Calculated properties

crystal & symmetry & case & method & remark & result \\
\hline
wurtzite AlN & P63mc & substitutional Ir impurity at the Al site (Ir_Al), charge -2, spin 1, about C3v symmetry, nucleus: Al with 4 N at 1.87 to 1.90 Å, 5.16 Å from the atom with the most spin, mean of 6 alike & r2SCAN on HSE06 geometries & the isotropic part lacks core polarization & a_iso(²⁷Al) 1.80 MHz; b(²⁷Al) = (A∥ − A_iso)/2 0.26 MHz \\
the aqueous equilibrium [Y(C2O4)(H2O)7]⁺ + C2O4²⁻ ⇌ [Y(C2O4)2(H2O)4]⁻ + 3 H2O & - & ligand, in any protonation state: oxalate & ωB97M-V/SMD//B3LYP-D4 with 12 explicit outer waters & this method missed its lab check; the method's mean absolute error on like measurements is 2.5 log units & common logarithm of the equilibrium binding constant at 25 °C 5.6; ΔrG⦵(25 °C) -32.0 kJ mol⁻¹ \\
amorphous indium zinc oxide with an atomic In:Zn ratio of 1:3 & - & O atom (bonded to 1 In and 3 Zn; 2.91 Å from the defect) at an O vacancy with one H 3.4 Å away (charge -1; as H on metal; the missing O was bonded to 3 In and 1 Zn; the metals nearest to the vacant site are In at 1.7 Å, Zn at 2.0 Å, Zn at 2.2 Å, Zn at 2.7 Å and Zn at 3.0 Å) & HSE06 on r2SCAN geometries & such values missed their lab check; a learned potential made the glass; it may ionize in a larger cell; metals trap two of the electrons, and in HSE06 such forms are almost never as stable as charge +1; the sign means little, as η is near 1 & nuclear quadrupole coupling constant C_Q of ¹⁷O -2.52 MHz \\
Sb_Zn-doped Zn2SnO4 (P4122) at 3.12% Zn-site occupancy, 7.7×10²⁰ cm⁻³ & - & dopants neutral and periodically repeated, 4-fold coordinated by O, cell held at the undoped r2SCAN lattice, Wyckoff site symmetry 2 & r2SCAN & not checked against measurements & eigenstrain along the c axis 0.482 %; stress-free strain perpendicular to c 0.407 %; fractional lattice constant change divided by dopant number density 5.60 Å3; calculated band gap change due to dopant-induced lattice strain alone -0.055 eV \\
an N vacancy near the interface of SiO2 on the polar faces of Al0.25Ga0.75N & - & 5.9 Å into the Al0.25Ga0.75N from interface 2, the N face, (000-1), of Al0.25Ga0.75N against SiO2, total charge +1, reaction: the N vacancy + H2 → 2 H on its cations & r2SCAN & one path at one site in one model; the H2 is bound to the site; the start was held apart, and is no minimum; a doubtful saddle; no saddle lies above both ends; only H's modes are counted; not checked against measurements & forward-barrier shift from zero-point motion with hydrogen 0.000 eV; zero-point vibrational energy (ZPVE) correction to the forward barrier height, deuterium case 0.000 eV; ΔE_ZPE,rev (H) 0.031 eV; zero-point shift of the backward barrier, ²H 0.022 eV; ΔZPE of reaction for H -0.031 eV; ZPE correction to ΔE_rxn with D in place of H -0.022 eV \\
SiI2* on Mo3Si(110) (Si-terminated) with 4.4 Cl per nm² pre-adsorbed & - & surface cell area 1.35 nm² & r2SCAN+rVV10//rev-vdW-DF2 & the same calculation in rev-vdW-DF2 missed its lab check on clean surfaces & ΔE_ads (negative for stable adsorption) -3.24 eV \\
amorphous InGaZnO_x (In/Ga/Zn molar ratio 2/3/1) & - & O atom (bonded to 3 In and 1 Ga at 1.98 to 2.29 Å), quenched, defect-free, sample ID 4 & r2SCAN with semicore states & such values missed their lab check; a learned potential made the glass & nuclear quadrupole coupling constant C_Q of ¹⁷O -0.76 MHz \\
reaction Ir(MeCp)(chd)* → Ir(chd)* + (MeCp)* on Ir(211) precovered with 1.6 (MeCp) per nm² & - & 1.82 nm² cell, chd: 1,3-cyclohexadiene & rev-vdW-DF2 & this method missed its lab check on clean surfaces' barriers & ETS − E(gas-phase reactant) -2.63 eV; transition-state energy relative to that on the clean surface, both referenced to the gas phase 1.42 eV \\
the product complex of the gas-phase ligand exchange Ni(CH2CHCH2)2 + SiCl(CH3)3 → Ni(CH2CHCH2)Cl + Si(CH2CHCH2)(CH3)3 & - & singlet & r2SCAN-D4//ωB97X-D3(BJ) & not checked against measurements & relative enthalpy at 298 K (vs. separated reactants) -4.8 kJ mol⁻¹ \\
amorphous indium zinc oxide with an atomic In:Zn ratio of 2:1 & - & O atom (bonded to 3 In at 2.02 to 2.12 Å), quenched, defect-free, sample ID 5 & r2SCAN with semicore states & such values missed their lab check; a learned potential made the glass & nuclear quadrupole coupling constant C_Q of ¹⁷O 4.66 MHz \\
the reaction Rh(hfac)(CO)2* → Rh(CO)2* + hfac* on Rh(211) precovered with 5.6 Al per nm² & - & 1.78 nm² cell, hfac: hexafluoroacetylacetonate & optB88-vdW//rev-vdW-DF2 & the same calculation in rev-vdW-DF2 missed its lab check on clean surfaces' barriers; it binds differently on the clean surface; DFT didn't follow the whole path; the clean surface's value is doubtful & transition-state energy relative to that on the clean surface, both referenced to the gas phase -0.12 eV \\
a-Al2O3 with OH coverage of 7.2 nm⁻² & - & C atom (in C12H33N4Zr; bonded to 3 H and C; C-C 1.51 Å) of reacted Zr(NEtMe)4 (turned into C12H33N4Zr (with H from the slab, on O)), 0.45 nm⁻² coverage & r2SCAN ΔSCF on r2SCAN+rVV10 geometries & not checked against measurements; one small patch, and a learned potential made the glass; the surface is metastable, as it has a lower form; other products may be lower & C 1s chemical shift with respect to C bonded to 3 H and C in TEMAZ vapor 0.42 eV; initial-state part of the C 1s shift (relative to C bonded to 3 H and C in gaseous Zr(NEtMe)4) 1.17 eV; final-state (screening) part of the C 1s shift (relative to C bonded to 3 H and C in gaseous Zr(NEtMe)4) -0.75 eV \\
initially bare α-MoO3(010), after replacing 0.8 O per nm² by 2 Cl each & - & reaction O(surface) + Cl2(g) → 2 Cl(surface) + 1/2 O2(g), 1.29 nm² cell & r2SCAN+rVV10 & not checked against measurements; a rebuilt layer, which a real surface needn't reach; the slab may be too thin & mean energy of reaction for building up this coverage from zero 1.10 eV \\
activated complex in the gas-phase protolytic reaction between Ta(CH3)3Cl2 and N2H4 that yields Ta(NH2NH)(CH3)2Cl2 and CH4 & - & on the singlet potential energy surface & ωB97X-D3(BJ) & - & interatomic distance R(Ta-C) of the cleaving bond 2.41 Å; Ta-C Mayer bond order (breaking bond) 0.63; interatomic distance R(H-N) of the cleaving bond 1.25 Å; H-N Mayer bond order (breaking bond) 0.41; Ta···N separation in the nascent bond 2.18 Å; Mayer bond order of the forming Ta-N bond 1.04 \\
amorphous Ga-Zn oxide (Ga:Zn = 2:1) & - & O atom (bonded to 2 Ga and 1 Zn; 3.64 Å from the defect) at interstitial H (charge +1; as a hydroxyl; nearest metals Ga at 2.4 Å, Zn at 2.5 Å, Zn at 2.6 Å, Ga at 2.8 Å and Ga at 3.1 Å) & r2SCAN & such values missed their lab check; a learned potential made the glass & nuclear quadrupole coupling constant C_Q of ¹⁷O 5.64 MHz; EFG tensor asymmetry 0.12 \\
Li and Hf co-doped wurtzite AlN (8.33% and 16.7% of cation sites, respectively) & - & zero stress, single Al36Hf8Li4N48 SQS, lowest-energy unconstrained switching path found, 48 f.u. reversed & LDA & not checked against measurements & barrier height for polarization switching 66.6 meV per formula unit \\
Pd2Si & P-62m & substitutional Ni impurity at the Pd site (Ni_Pd), lowest-energy inequivalent site, rich limits bounded by the elemental phases or spontaneous vacancy formation, competing compounds not considered & optB86b-vdW on r2SCAN geometries & not checked against measurements & heat of solution of bulk nickel at the Pd-rich limit 0.28 eV; heat of solution of bulk nickel at the Si-rich limit -0.74 eV \\
NbB2 & P6/mmm & vacancy-assisted vanadium migration, substitutional on the Nb site, paired with V_Nb & RPBE on r2SCAN geometries & not checked against measurements; activation energies built on it missed their lab check & migration energy in the (001) plane 5.41 eV; upper bound on the 3D migration barrier 7.93 eV; maximum saddle-point energy of the dopant-moving jumps, with the lowest dopant–vacancy pair as zero 4.06 eV \\
the reaction HCOOH* → CHOH* + O* on Ru(0001) precovered with 0.6 cymene per nm² & - & 1.59 nm² cell, cymene: p-cymene & harmonic transition-state theory on optB88-vdW//rev-vdW-DF2 & the same calculation in rev-vdW-DF2 missed its lab check on clean surfaces' barriers; an adsorbed state may be short-lived & base-10 logarithm of the per-site reverse rate constant in s⁻¹ at 300 °C and unit coverages 3.5 \\
amorphous InGaZnO_x (In/Ga/Zn molar ratio 1/2/1) & - & Ga atom (neighbours O at 1.84, 1.85 and 1.87 Å; nearest metal Zn at 2.69 Å; 1.87 Å from the defect) with the most spin in its sphere at an O vacancy holding one H (charge 0; as H on metal; the missing O was bonded to 2 Ga and 1 Zn; nearest metals Zn at 1.7 Å, Ga at 1.9 Å, Ga at 1.9 Å, Ga at 3.1 Å and Zn at 3.3 Å) & r2SCAN & not checked against measurements; a learned potential made the glass; it may ionize in a larger cell; this method's Ga and In couplings were 30 to 70% too small in two measured radicals; the isotropic part lacks core polarization; this form is never the stable one in HSE06 & isotropic hyperfine coupling a_iso of gallium-69 2092 MHz; smallest-magnitude principal value of the ⁶⁹Ga hyperfine tensor 2033 MHz; ⁶⁹Ga hyperfine principal value (intermediate in magnitude) 2035 MHz; largest-magnitude ⁶⁹Ga A-tensor principal component 2207 MHz \\
Ti2AlC & P63/mmc & He trapped at a vacancy of Al & r2SCAN & not checked against measurements & log10 of the vacancy concentration per host atom required to trap 50% of the He at 100 °C -25.4; log10 of the vacancy concentration per host atom required to trap 50% of the He at 400 °C -14.4; log10 of the vacancy concentration per host atom required to trap 50% of the He at 800 °C -9.4 \\
the aqueous conversion of [Ce(SO3)(H2O)7]⁺ (capped square antiprismatic, doublet, ligand bound by 2 O) to [Ce(SO3)(H2O)8]⁺ (tricapped trigonal prismatic, doublet, ligand bound by 1 O) & - & balanced by liquid water; ligand, in any protonation state: sulfite & ωB97M-V/SMD//B3LYP-D4 with no outer waters & not checked against measurements & standard Gibbs free energy change at 25 °C 15.4 kJ mol⁻¹ \\
a free-standing (001) film of 6 cation layers cut from monoclinic (P21/c) Hf0.5Zr0.5O2 & - & Hf and Zr in alternate planes, 2×1 cell, bare, doped with 2 La for Hf and 1 O vacancy per 53 Å² cell, dopants in the middle layers & one-shot HSE06 on r2SCAN+rVV10 orbitals and geometries & not checked against measurements; the k-mesh can miss a band edge & IE on the side of the slab with the higher vacuum level before doping 8.36 eV; ionisation energy at the face with the lower vacuum level before doping 8.12 eV; χ at the face whose vacuum level was higher before doping 3.49 eV; EA, face with the lower undoped vacuum level 3.25 eV; calculated band gap (counting any surface states) 4.86 eV \\
Si3≡C• dangling bond near the SiO2/4H-SiC polar-face interfaces, model 3 & - & 0.8 Å into the 4H-SiC from interface 2, the C face, (000-1), of 4H-SiC against SiO2, total charge +1, reaction: C-H + H on an anion → bare C + H2 & r2SCAN + transition-state theory with a kT/h prefactor & one path at one site in one model; the same calculation in HSE06 missed its lab check & log10 kf (kf in s⁻¹, ZPE-corrected) at 125 °C -11.4; log10 kf (kf in s⁻¹, ZPE-corrected) at 400 °C -1.3 \\